DFT results

Task: estimate the r2SCAN+rVV10 result for Ba1 Mg2 P2(10-10) surface (space group P-3m1) (top layer a half-occupied layer of Ba, then MgP).
Answer: surface relaxation Δz of the outer Ba atoms (relative to the slab center, outward positive) -0.06 Å

Task: estimate the r2SCAN result for Si7 Zr10(0001) surface (space group P-31m) (top layer a half-occupied layer of Zr, then Zr3Si3).
Answer: surface relaxation Δz of the outer Zr atoms (relative to the slab center, outward positive) -0.11 Å

Q: What does r2SCAN+rVV10 give for Cd3 Mg2 S4 Te1(1110) surface (space group I-4m2) (top layer CdS, then Mg)?
A: The surface relaxation Δz of the outer Cd atoms (relative to the slab center, outward positive) is -0.50 Å and the surface relaxation Δz of the outer S atoms (relative to the slab center, outward positive) is 0.02 Å.

Q: What does r2SCAN give for the (110) surface of ScCo (space group Pm-3m) (ending in ScCo over ScCo)?
A: The surface relaxation Δz of the outer Sc atoms (relative to the slab center, outward positive) is 0.01 Å and the surface relaxation Δz of the outer Co atoms (relative to the slab center, outward positive) is -0.12 Å.

Task: estimate the r2SCAN+rVV10 result for B12 H18 N2 Na2(10-10) surface (space group P-3m1) (top layer H, then H and NaN).
Answer: surface relaxation Δz of the outer H atoms (relative to the slab center, outward positive) 0.04 Å

Task: estimate the r2SCAN+U result for the (010) surface of Fe(SeO3)F (space group P21/c) (ending in F (out of O2F) over half a plane of Fe, Se, O, O2F, 2 O (out of O2F) and O).
Answer: surface relaxation Δz of the outer F atoms (relative to the slab center, outward positive) -0.22 Å

Q: What does r2SCAN+U give for Co1 Cu1 O3(01-12) surface (space group R-3) (top layer 2 O, then CuCo)?
A: The surface relaxation Δz of the outer O atoms (relative to the slab center, outward positive) is 0.01 Å.

Q: What does r2SCAN give for the (010) surface of LaPtO3 (space group Pbcm) (ending in LaO2 over Pt)?
A: The surface relaxation Δz of the outer La atoms (relative to the slab center, outward positive) is -0.33 Å and the surface relaxation Δz of the outer O atoms (relative to the slab center, outward positive) is 0.02 Å.